| Crystal | Space group | Functional | Shear modulus [GPa] | E [GPa] |
|---|---|---|---|---|
| CsCa2Cl5 | Cmmm | r²SCAN+rVV10 | 13 | 33 |
| NiPtAl2 | Fm-3m | r2SCAN | 54 | 148 |
| ScAlW3O12 | P213, No. 198 | PBEsol | 25 | 63 |
| Cu3O | I-4m2, No. 119 | r2SCAN | 19 | 53 |
| Sc7Ti3B12N3Cl | P3m1, No. 156 | r2SCAN | 180 | 412 |
| Cs3MoO5 | Ibam, No. 72 | r²SCAN+U | 13 | 33 |
| LiTa3Os4 | I41/amd, No. 141 | r2SCAN | 138 | 354 |
| Ni20InSn2B6 | Fm-3m, No. 225 | r2SCAN | 85 | 228 |
| MgAl2Si10O24 | P1 | PBEsol | 14 | 38 |
| inverse spinel CuGa2O4 | Imma, No. 74 | r²SCAN+U+rVV10 | 82 | 217 |
| Ti3Mn3AlSi2 | P-62m, No. 189 | r2SCAN | 77 | 190 |
| NaBC | P63/mmc, No. 194 | r2SCAN | 118 | 278 |
| Bi4Ti9O18 | P-1, No. 2 | r2SCAN | 22 | 57 |
| PrAl3C3 | P-6m2 | r2SCAN | 119 | 284 |
| TiTe | P-6m2 | PBEsol | 66 | 163 |
| BaDyCuTe3 | Cmcm, No. 63 | r²SCAN+rVV10 | 22 | 56 |
| BaPrAlO4 | P212121, No. 19 | r2SCAN | 62 | 157 |
| Sr4CuSbTe3 | P63/mmc, No. 194 | r²SCAN+rVV10 | 28 | 68 |
| CaLu2O4 | P4122, No. 91 | r2SCAN | 55 | 145 |
| Ta9S | P4/nmm, No. 129 | r2SCAN | 57 | 145 |
| Fe(NO3)2 | C2/c | r²SCAN+U+rVV10 | 18 | 47 |
| Ta3Re2C | P4132 | r2SCAN | 97 | 263 |
| 2H-LiNbSe2 | - | r²SCAN+rVV10 | 53 | 129 |
| Mn6Fe2NbN9 | C2/m, No. 12 | r2SCAN | 111 | 278 |